First-principles data

When MnBi2 (I4/mcm) is calculated with DFT-PBE, the theoretical band gap is 0.00 eV. We ran DFT-r2SCAN on ZrPd2Zn (Pmma) and found that its net moment is 0.00 μB/atom. We ran DFT-PBEsol on CuV4S8 (F-43m) and found that its density is 4.17 g/cm³ and its states at Fermi level is 0.84 per eV per atom. We ran DFT-r2SCAN on Ta3VC4 (Pm-3m) (NM calculation) and found that its energy of formation is -0.62 eV/atom. When Eu3(PO4)2 (R-3m) is calculated with DFT-PBE, the volume is 13.2 Å³/atom. When SbO(PO4) (C2/c) is calculated with DFT-r2SCAN, the density is 4.43 g/cm³, the energy above competing phases is -105 meV/atom and the cohesive energy is 4.82 eV/atom. We ran r2SCAN+U on LiV2O5 (P4/nmm) and found that its density is 2.95 g/cm³ and its energy above competing phases is 63 meV/atom. When EuGdN2 (P4/nmm) is calculated with DFT-r2SCAN, the bulk modulus is 143 GPa. When Na2Pd3O4 (Immm) is calculated with DFT-HSE06, the net moment is 0.00 μB/atom. When NaSbBr6 (R-3) is calculated with diffusion Monte Carlo on cohesion (with LDA's fixed nodes), the cohesive energy by diffusion Monte Carlo is 2.30 eV per atom. We ran DFT-PBE on NbRh2Zn (Fm-3m) and found that its theoretical band gap is 0.00 eV. When Li2Mg(CO3)2 (R3) is calculated with r2SCAN+rVV10, the volume is 9.1 Å³/atom. We ran r2SCAN+rVV10 on CuGaI4 (I-4) and found that its net moment is 0.00 μB/atom. We ran r2SCAN+rVV10 on Cs2CuHg2O4 (P21/m) and found that its volume is 22.0 Å³/atom. When AcCuS2 (Pnma) is calculated with DFT-r2SCAN, the volume is 22.5 Å³/atom. When Ag2InGaS4 (I-4) is calculated with DFT-HSE06, the energy of formation is -0.60 eV/atom. We ran r2SCAN+rVV10 on MgAl2O4 spinel (Fd-3m) and found that its density is 3.60 g/cm³, its energy above competing phases is -33 meV/atom and its cohesive energy is 6.26 eV/atom. In the lab, it shows a density of 3.58 g/cm³ (spinel, transparent ceramic) and a cohesive energy of 6.101 eV per atom. When Cs2AlHF4 (P4/mmm) is calculated with DFT-HSE06, the theoretical band gap is 5.57 eV. When CaP2N4 (Ama2) is calculated with DFT-HSE06, the theoretical band gap is 5.88 eV. We ran DFT-r2SCAN on Zr2TiNS2 (P6_3/mmc) and found that its volume is 15.0 Å³/atom. When LiBaP (P-6m2) is calculated with HSEsol, the net moment is 0.00 μB/atom. We ran r2SCAN+U on CrMoF7 (C2/c) and found that its volume is 15.0 Å³/atom. When GdRhSi (P-6m2) is calculated with DFT-PBE, the theoretical band gap is 0.00 eV. We ran DFT-r2SCAN on Li2AlRhS4 (P-3m1) and found that its theoretical band gap is 1.52 eV.